First-principles data

1. dissociation of adsorbed CH3OH into adsorbed CH2OH and H on Ir(211) at an EtCp precoverage of 1.6 nm⁻², periodic surface cell of 1.82 square nanometres: optB88-vdW//rev-vdW-DF2 (remark: not checked against measurements) reaction energy with each species adsorbed separately -0.63 eV
2. Ge(111) with one H bonded to every outermost Ge atom, etch step (*Ge)Ge(OH)3 + H(g) → *Ge• + GeH(OH)3(g) (H• breaking the last Ge-Ge back bond), in-plane supercell area: 1.25 nm2: HSE06-D3(BJ)//r²SCAN+rVV10 with a ωB97M-V cluster correction (remark: not checked against measurements) energy of reaction between the separated reactants and the separated products -0.80 eV, reaction energy before product desorption, relative to the separated reactants -1.19 eV, desorption energy (E_des) of the gas-phase product 0.39 eV
3. splitting of adsorbed SiH3Br into adsorbed SiH3 and one bromine adatom on the silicon-terminated (210) face of HfSi (axis lengths b < c < a): rev-vdW-DF2 (remark: not checked against measurements) reaction energy with each species adsorbed separately -0.34 eV
4. elementary step cyclo[CH2CH2CH2CH2CH]* → cyclo[CH2CH2CH2CHCH]* + H* on the Al/Ru-terminated RuAl(110) surface: r²SCAN+rVV10//rev-vdW-DF2 (remark: not checked against measurements; the slab's lower magnetic state isn't used) reaction energy with each species adsorbed separately -0.46 eV
5. elementary step BCl3* + * → BCl2* + Cl* on Rh(100): optB88-vdW//rev-vdW-DF2 (remark: not checked against measurements) reaction energy with each species adsorbed separately -1.00 eV
6. elementary step N2H4* ⟶ NH2NH* + H* on a Ru(10-15) surface precovered with 2,4-dimethylpentadienyl (C7H11) at 1.2 nm⁻², 1.69 nm² cell, dmpd: 2,4-dimethylpentadienyl: r²SCAN+rVV10//rev-vdW-DF2 (remark: not checked against measurements) reaction energy with each species adsorbed separately -0.78 eV
7. surface reaction Hf(NH3)Cl3(ads) → Hf(HCl)(NH2)Cl2(ads) on HfN(100) with Hf/N termination: r²SCAN+rVV10//rev-vdW-DF2 (remark: this method puts whole depositions too far uphill) reaction energy with each species adsorbed separately 1.64 eV
8. hydrogen-passivated (2×1) reconstruction of the silicon (001) surface, outside the reaction site, reaction PHC(CH3)3* → PH2* + CH2C(CH3)2(g) (β-hydride elimination; the group's β H atom goes to the P atom that bore the alkyl) at the two atoms of one dimer (Si-PHC(CH3)3 and Si-H), 2.36 nm² simulation cell: ωB97M-V//r²SCAN+rVV10 with a CCSD(T) cluster correction (remark: not checked against measurements) reaction energy including product desorption 1.22 eV, surface reaction energy excluding product desorption 0.88 eV, E_des of the gaseous product 0.34 eV
9. reaction Cu(hfac)2* → Cu(hfac)* + hfac* on Al/Cu-terminated η2-CuAl(001) (axes b < c < a), hfac: hexafluoroacetylacetonate: rev-vdW-DF2 (remark: this method puts whole depositions too far uphill) reaction energy with each species adsorbed separately -1.48 eV
10. five-coordinate site of α-AlF3(01-12), ligand transfer F* + SiCl(CH3)3 → Cl* + SiF(CH3)3, which hands Cl to a top Al atom (originally bonded to 5 F), in-plane supercell area: 1.92 nm2: RPBE//r²SCAN+rVV10 (remark: not checked against measurements; the ligand ends on another atom) energy of reaction between the separated reactants and the separated products 0.07 eV, desorption energy (E_des) of the gas-phase product -0.15 eV
11. a-La2O3, reaction La-O + NH3 → La-NH2 + H-O of one molecule with one La-O bond, at one 3.6 Å bond picked for a low transition state and for a low product, with the attacked La bonded to 6 O, and the leaving O to 4 La at angles of 75°, 89°, 133° and 148° to the bond: r²SCAN on r²SCAN+rVV10 geometries (remark: the same calculation in r2SCAN+rVV10 missed its lab check on reaction energies; a learned potential made the glass; other bonds change too; the search is unsure in glasses with a metal; the molecule falls apart with no barrier; the attacked bond doesn't fully break; counted from a lower form of the glass) energy of the product minus that of the free molecule plus the empty glass -0.63 eV
12. surface step Mo(PF3)3* → Mo(PF3)2* + PF3* on molybdenum/silicon-terminated tetragonal MoSi2(110): r²SCAN+rVV10//rev-vdW-DF2 (remark: this method puts whole depositions too far uphill; a ligand is bound by another atom than usual) reaction energy with each species adsorbed separately 0.24 eV
13. reaction SiI* + H* → HI* + Si* on Si-terminated TaSi2(10-12) precovered with 7.9 Si per nm², periodic surface cell of 1.53 square nanometres: rev-vdW-DF2 (remark: not checked against measurements; the surface itself rearranges) reaction energy with each species adsorbed separately 0.99 eV
14. a-Hf2Si2O5N2, reaction Hf-O + NH3 → Hf-NH2 + H-O of one molecule with one Hf-O bond, one bond selected for low ETS, r = 2.02 Å, CN(attacked Hf) = 6 O, CN(leaving O) = 2 Hf, θ(Hf–O–Hf) = 104°: rev-vdW-DF2 on r²SCAN+rVV10 geometries (remark: the same calculation in r2SCAN+rVV10 missed its lab check on reaction energies; a learned potential made the glass; other bonds change too; the search is unsure in glasses with a metal; includes a lasting rearrangement of the glass) energy of the product minus that of the free molecule plus the empty glass -0.81 eV
15. Co(CO)3(NO)(a) → Co(CO)2(NO)(a) + CO(a), CoSi2(110), Co/Si termination: optB88-vdW//rev-vdW-DF2 (remark: this method puts whole depositions too far uphill; a bond is so stretched that an adsorbate may be little more than its pieces; a ligand is bound by another atom than usual) reaction energy with each species adsorbed separately -0.73 eV
16. the reaction CCHCH2O* → CH2CHC* + O* on Pt(111): optB88-vdW//rev-vdW-DF2 (remark: not checked against measurements) reaction energy with each species adsorbed separately -0.09 eV
17. amorphous Si3N4 with 4.3 NH2 and 4.3 NH per nm², etch step (*N)2(*NH)Si(OH) + H2O(g) → (*N)2Si(OH)2···*NH2 (H2O adding across the Si-N back bond (to *NH)), at the Si that starts bonded to O at 1.64, N at 1.71, N at 1.79 and N at 1.86 Å, 1.16 nm² cell: r²SCAN+rVV10 (remark: not checked against measurements; its edge-sharing tetrahedra may be unusually reactive; one patch of a glass that a learned potential made; one site of one small amorphous model; other bonds change too; the surface is metastable, as it has a lower form) reaction energy from separated reactants to product -1.20 eV
18. elementary step Si2H6* + Br* ⟶ SiH3SiH2* + HBr* on Br-precovered Mo(321) at 6.3 Br per nm², periodic surface cell of 1.11 square nanometres: r²SCAN+rVV10//rev-vdW-DF2 (remark: not checked against measurements; an adsorbed state may be short-lived; it may split as it lands; the layer rearranges into a higher form than its reference, and a lower one may exist) reaction energy with each species adsorbed separately 0.89 eV
19. the reaction SiH2N(CH3)2* → N(CH3)2* + SiH2* on Si/Ti-terminated Ti5Si3(0001): r²SCAN+rVV10//rev-vdW-DF2 (remark: not checked against measurements; run without spin, with rev-vdW-DF2's change with spin added; the program warned about an electronic state) reaction energy with each species adsorbed separately 0.09 eV
20. a-InGaZnO4, reaction In-O + HCl → In-Cl + H-O of one molecule with one In-O bond, averaged over 3 representative bonds: r²SCAN on r²SCAN+rVV10 geometries (remark: the same calculation in r2SCAN+rVV10 missed its lab check on reaction energies; a learned potential made the glass; the search is unsure in glasses with a metal; at some sites the attacked bond doesn't fully break) energy of the product minus that of the free molecule plus the empty glass 1.23 eV
21. amorphous La2Si2O7, reaction Si-O + H2 → Si-H + H-O of one molecule with one Si-O bond, at one 1.61 Å bond picked as typical, with the attacked Si bonded to 4 O, and the leaving O to 1 Si and 2 La at angles of 95° and 139° to the bond: r²SCAN+rVV10 (remark: this method missed its lab check on reaction energies; a learned potential made the glass; other bonds change too; the search is unsure in glasses with a metal; the attacked bond doesn't fully break) energy of the product minus that of the free molecule plus the empty glass 1.49 eV
22. elementary step *SiHBr3 → *SiBr3 + *H on the Si/Ti-terminated (131) facet of TiSi2 (C54 structure, a < b < c): rev-vdW-DF2 (remark: not checked against measurements) reaction energy with each species adsorbed separately -1.45 eV
23. the reaction C2H4* → 2 CH2* on Al-terminated NiAl(100): rev-vdW-DF2 (remark: not checked against measurements) reaction energy with each species adsorbed separately -0.40 eV
24. methylated silica glass (SiCOH) with three Si atoms per methyl group (simulation cell Si30C10O55H30), reaction Si-CH3 + CH3OH → Si-OCH3 + CH4 of one molecule with one Si-CH3 bond, typical bond of 1.83 Å, Si under attack with bonds to O at 1.61, 1.62, 1.64 Å and to C at 1.83 Å, leaving C bonded to 3 H and 1 Si, making 110°, 111° and 112° with the bond: PBE0-D3(BJ) on r²SCAN+rVV10 geometries (remark: the same calculation in r2SCAN+rVV10 missed its lab check on reaction energies; the glass is a bond-switching model) reaction energy ΔE (from the isolated molecule and bare glass, byproduct released as gas, negative if favorable) -1.15 eV